Computed values

DFT (PBEsol) run on ZrSiSe4 in I4_1/a finished: electronic density of states near the Fermi level (within about 0.4 eV) = 0.198 states/eV per atom
BEEF-vdW run on Sr2PdIn2Sn4 in I4/mmm, Pd_i×, 36-atom supercell, referenced to the pure elements (remark: doubtful: it includes the strain energy of another functional's geometry) finished: defect formation enthalpy ΔH_f = 0.21 eV
DFT (PBEsol) run on Cs2TaI6 in Fm-3m, Te_I, substitution level 1/24 finished: electronic density of states near the Fermi level (within about 0.4 eV) = 0.625 states/eV per atom
DFT-LDA run on BiGaTeO6 in P312, Al_Ga, substitution level 1/6 (remark: doubtful: it includes the strain energy of another functional's geometry) finished: energy of substitution = -3.11 eV
r2SCAN meta-GGA run on Sc2Co3Si in P6_3/mmc finished: electronic density of states near the Fermi level (within about 0.4 eV) = 0.928 states/eV per atom
PET-OMat-S (machine-learned potential) run on Al8PAs5Sb2 in Cm, v_Al× (site 3 of 8), 32-atom supercell, referenced to the pure elements finished: defect formation enthalpy ΔH_f = 3.87 eV
r2SCAN meta-GGA run on InGa2Te3, v_Te× (site 2 of 6) in a sheet, supercell of 36 atoms (remark: doubtful) finished: ionisation energy = 5.29 eV
r2SCAN+SOC run on Pd3CuZn(110) in Cmcm, t_film = 7.9 Å finished: work function Φ = 4.65 eV